Computed values

1. orthorhombic lanthanum gallium silicide (La4GaSi3) in Pmm2, orthorhombic: r²SCAN total magnetic moment per atom 0.00 μB/atom
2. tetragonal LiYPb2 intermetallic in P4/mmm, tetragonal: r²SCAN electron occupation of the 4d subshell per yttrium atom 2.1, barycentre of the filled part of the Y 4d band referenced to the Fermi energy -2.26 eV, electron occupation of the 6s subshell per lead atom 1.6, barycentre of the filled part of the Pb 6s band referenced to the Fermi energy -8.82 eV, electron occupation of the 6p subshell per lead atom 2.8, barycentre of the filled part of the Pb 6p band referenced to the Fermi energy -2.36 eV
3. rhombohedral Ta2Nb2Mo3 intermetallic in R-3m, rhombohedral: r²SCAN average QTAIM atomic volume of Ta 16.8 Å3, average QTAIM atomic volume of Nb 15.6 Å3, average QTAIM atomic volume of Mo 17.7 Å3
4. orthorhombic LiYbPd2Sn4 intermetallic in Amm2, orthorhombic: r²SCAN ω_p 4.28 eV, rms Fermi velocity ⟨v_F²⟩^(1/2) 6.02 ×10⁵ m/s, figure of merit ρ_0λ 16.8 ×10⁻¹⁶ Ω m², lowest Drude plasma frequency 4.10 eV, maximum Drude plasma frequency 4.43 eV, ρλ product along the best axis 16.0 ×10⁻¹⁶ Ω m²
5. orthorhombic EuCuScSe2S in Cmcm, orthorhombic: r²SCAN E_above_hull 0.0 meV atom⁻¹, atomization energy per atom 4.76 eV atom⁻¹, ρ 5.92 g/cc
6. monoclinic potassium selenide (K2Se5) in C2/m, monoclinic: HSE calculated band gap 1.36 eV
7. tetragonal Sr2Ag4In3Sn intermetallic in P-4m2, tetragonal: r²SCAN nearest-neighbour Ag–In distance 2.73 Å, nearest-neighbour Ag–Sn distance 2.84 Å, nearest-neighbour Sr–Ag distance 3.59 Å
8. BaSr2Po3 in P-3m1: r²SCAN+rVV10 electric field gradient (EFG) V_zz at barium nuclei -1.23 ×10²¹ V/m², quadrupole asymmetry parameter for barium 0.00, magnitude of C_Q(Ba) 7.04 MHz, max. NQR freq. (Ba) 3.52 MHz, electric field gradient (EFG) V_zz at strontium nuclei 0.31 ×10²¹ V/m², quadrupole asymmetry parameter for strontium 0.00